Calculated properties

- barium calcium tungsten oxide in No. 12: r2SCAN minimum atomic pair distance r_min 1.932 Å
- La3NiInS7 in No. 173, Cl incorporated on the S sublattice (Cl_S) (site 1 of 3), 1 in 14: PBEsol (remark: not the ground state) cell spin magnetic moment 3 μB, maximum local spin moment 1.024 μB
- Ta2PdS6 in No. 12, Ir incorporated on the Ta sublattice (Ir_Ta), 1 in 6: vdW-DF2 (remark: doubtful: the average over energy may be far from the value at the Fermi level itself, and can even change the other way) density of states N(E) averaged over approximately EF ± 0.4 eV 0.142 states/eV per atom
- CsHg2GaSe4, thin (001)-oriented layer, about 9 Å thick (on the ordered crystal's own axes), with Zn for the outermost Hg: r2SCAN E_vac − E_CBM 3.77 eV
- Sc6Zn5Si in Cmmm: r2SCAN cell volume per atom 18.3 A^3/atom
- TiTa4NbGe3 in No. 146: r2SCAN cell volume per atom 18.0 A^3/atom
- antimony monophosphide in No. 160, two-dimensional structure, 3 layers: PET-OMat-S+D3(BJ) (machine-learned potential) cleaving energy 1.01 J m-2
- SrBiBS4 in No. 2, neutral antisite S on the Bi sublattice (S_Bi), 28-atom cell: HSE12s calculated energy of the lowest unoccupied state relative to the highest occupied state 1.177 eV, cell spin magnetic moment 1 μB, maximum local spin moment 0.250 μB
- UPS in No. 129: HSE06 maximum local spin moment 1.827 μB [experiment: ordered moment 1.6 μB (ZrSiS type, for U)]
- EuCuGa3 in No. 107, (100) face, 6.3 Å film: PBEsol (remark: not the ground state) surface energy per unit area 1.18 J m-2
- Cs2RuCl4Br2 in I4/mmm: PBEsol mass density 4.103 g/cm^3, average nearest-neighbor distance 2.644 Å, cell length a 7.373 Å, c 9.952 Å, mean interatomic distance between cesium and its 12 nearest neighbouring atoms 3.639 Å
- TlNi3O6 in C2/m, (100) surface, 9.4 Å film: PBEsol electron work function 6.32 eV
- HfZr2Ga2 in No. 127: r2SCAN density of states N(E) averaged over approximately EF ± 0.2 eV 1.082 states/eV per atom
- Ag2CuSnSe4 in No. 121, neutral antisite Ag on the Sn sublattice (Ag_Sn), 32-atom cell, from the pure elements: mBEEF (remark: doubtful: it includes the strain energy of another functional's geometry) E_form 2.03 eV
- monoclinic indium digermanate, Ag incorporated on the Ge sublattice (Ag_Ge), 1 in 6: HSE06 cell length a 6.563 Å, b-axis lattice constant 9.096 Å, c 4.928 Å, average distance from the impurity site to the 4 nearest atoms 1.967 Å, atomic volume change ΔΩ/Ω0 0.894 %
- ScIn2GaO6 in No. 146: SevenNet-0 (machine-learned potential) modulus of rigidity (Hill average) 58.98 GPa, E_VRH 157.9 GPa, second-order elastic constant C11 267.4 GPa, second-order elastic constant C12 147.2 GPa, second-order elastic constant C13 111.3 GPa, second-order elastic constant C33 212.6 GPa
- NbMnPd2 in No. 123, vanadium incorporated on the Nb sublattice, 1 in 8: PBEsol (remark: doubtful) substitutional energy 0.13 eV
- Y5Rh2Ag in No. 69, Mg incorporated on the Ag sublattice (Mg_Ag), 1 in 4: vdW-DF3-opt1 (remark: doubtful: it includes the strain energy of another functional's geometry) substitutional energy 0.87 eV
- RuRhZnSn in No. 216, (110) face, 6.5 Å film: r2SCAN electron work function 4.64 eV
- Sc4SnBiN2 in No. 187, P incorporated on the N sublattice (P_N), 1 in 8: SevenNet-l3i5 (machine-learned potential) substitutional energy 1.25 eV
- In6P2As3Sb in No. 1, Si incorporated on the P sublattice (Si_P) (site 1 of 2), 1 in 4: PBEsol substitutional energy 1.26 eV
- barium bismuth oxide in No. 2: r2SCAN cell length a 6.150 Å, b-axis lattice constant 6.151 Å, c 6.176 Å, mass density 7.880 g/cm^3, average nearest-neighbor distance 2.262 Å, mean interatomic distance between bismuth and its 6 nearest neighbouring atoms 2.217 Å [experiment: BaBiO3 (orthorhombic): density 7.88 g/cm³]
- CaHgSn in P63mc, (10-10) surface, 4.2 Å film: PBEsol electron work function 3.72 eV
- Sc3Bi2Te in No. 15: PBEsol E_f -0.89 eV/atom